Within LAK on r²SCAN geometries, a Zn atom (bonded to 4 O; to 5 O without the defect; 3.68 Å from the defect) at an O vacancy with one H 3.7 Å away (charge -1; as H on metal; the missing O was bonded to 1 Ga and 3 Zn; the metals nearest to the vacant site are Ga at 1.3 Å, Ga at 1.7 Å, Zn at 2.3 Å, Zn at 3.3 Å and Zn at 3.4 Å) in amorphous indium gallium zinc oxide with an atomic ratio of In:Ga:Zn = 1:3:6 (remark: such values missed their lab check; a learned potential made the glass; metals trap two of the electrons, and in HSE06 such forms are almost never as stable as charge +1) is found to have a ⁶⁷Zn NMR quadrupolar coupling parameter C_Q of 44.2 MHz. Within LAK on r²SCAN geometries, a Zn atom (bonded to 4 O; 3.98 Å from the defect) at an O vacancy holding two H (charge 0; as two H on metals; the missing O was bonded to 1 Ga and 3 Zn; nearest metals Ga at 1.7 Å, Zn at 2.2 Å, Zn at 2.4 Å, Zn at 2.5 Å and Zn at 3.3 Å) in amorphous Ga-Zn oxide (Ga:Zn = 1:2) (remark: such values missed their lab check; a learned potential made the glass; includes a lasting rearrangement of the glass; the sign means little, as η is near 1) is found to have a ⁶⁷Zn NMR quadrupolar coupling parameter C_Q of 12.4 MHz. Within LAK on r²SCAN geometries, a Zn atom (with a share of the trapped electrons; neighbours O at 1.95, 1.96 and 2.34 Å; nearest metal In at 2.53 Å; 0.93 Å from the defect) at an O vacancy with one H 2.9 Å away (charge -1; as H on metal; the missing O was bonded to 2 In and 2 Ga; the metals nearest to the vacant site are Zn at 0.9 Å, In at 2.2 Å, In at 2.4 Å, Ga at 2.6 Å and Zn at 3.4 Å) in amorphous indium gallium zinc oxide with an atomic ratio of In:Ga:Zn = 2:3:1 (remark: such values missed their lab check; a learned potential made the glass; metals trap two of the electrons, and in HSE06 such forms are almost never as stable as charge +1; the sign means little, as η is near 1) is found to have a ⁶⁷Zn NMR quadrupolar coupling parameter C_Q of -32.8 MHz and an electric-field-gradient (EFG) asymmetry η of 0.95. A Zn atom (bonded to 4 O at 1.94 to 2.05 Å) (the lower in coupling of 2 such) in amorphous gallium zinc oxide with an atomic Ga:Zn ratio of 1:5 (quenched sample no. 6, free of defects) was studied in LAK on r²SCAN geometries (remark: such values missed their lab check; a learned potential made the glass), where its ⁶⁷Zn NMR quadrupolar coupling parameter C_Q equals -19.7 MHz. A Zn atom (bonded to 4 O; 3.92 Å from the defect) at an O vacancy (charge 0; the missing O was bonded to 2 In and 1 Zn; nearest metals Zn at 1.6 Å, In at 1.7 Å, In at 1.8 Å, In at 3.3 Å and Zn at 3.6 Å) in amorphous In-Zn oxide (In:Zn = 1:2) was studied in DFT-r2SCAN (remark: such values missed their lab check; a learned potential made the glass), where its ⁶⁷Zn NMR quadrupolar coupling parameter C_Q equals 16.5 MHz and its electric-field-gradient (EFG) asymmetry η equals 0.66. Within LAK on r²SCAN geometries, a Zn atom (bonded to 4 O; 2.28 Å from the defect) at an O vacancy holding two H (charge +2; as one H on metal and a hydroxyl; the missing O was bonded to 2 Ga and 1 Zn; nearest metals Ga at 1.7 Å, Ga at 1.9 Å, Zn at 2.3 Å, Zn at 2.7 Å and Ga at 3.4 Å) in amorphous Ga-Zn oxide (Ga:Zn = 1:1) (remark: such values missed their lab check; a learned potential made the glass) is found to have a ⁶⁷Zn NMR quadrupolar coupling parameter C_Q of 30.4 MHz. Within HSE06 on r²SCAN geometries, a Zn atom (bonded to 4 O; 3.91 Å from the defect) at interstitial H (charge +1; as a hydroxyl; nearest metals Zn at 2.3 Å, Zn at 2.3 Å, Zn at 2.6 Å, Zn at 2.6 Å and Zn at 2.7 Å) in amorphous indium zinc oxide with an atomic In:Zn ratio of 1:5 (remark: such values missed their lab check; a learned potential made the glass) is found to have a ⁶⁷Zn NMR quadrupolar coupling parameter C_Q of -12.9 MHz. A Zn atom (bonded to 4 O; 3.29 Å from the defect) at an O vacancy holding one H (charge -1; as H on metal; the missing O was bonded to 1 Ga and 3 Zn; nearest metals Zn at 1.7 Å, Ga at 2.1 Å, Zn at 2.5 Å, Zn at 2.8 Å and In at 2.8 Å) in amorphous indium gallium zinc oxide with an atomic ratio of In:Ga:Zn = 2:1:2 was studied in HSE06 on r²SCAN geometries (remark: such values missed their lab check; a learned potential made the glass; it may ionize in a larger cell; metals trap two of the electrons, and in HSE06 such forms are almost never as stable as charge +1), where its ⁶⁷Zn NMR quadrupolar coupling parameter C_Q equals -23.4 MHz.